DFT results

At the r²SCAN level, the V_Sc^0 defect (next to 2 Co and 6 Ru) in CoRu5Sc6 in Immm (pure-element reservoirs, 24-atom supercell) shows a defect formation energy of 5.03 eV.
At the vdW-DF-C09 level, the V_Pd^0 defect (6-fold site) in ZnPd7As2Te2 in I4/mmm (pure-element reservoirs, 24-atom supercell) (remark: doubtful: it includes the strain energy of another functional's geometry) shows a defect formation energy of 1.52 eV.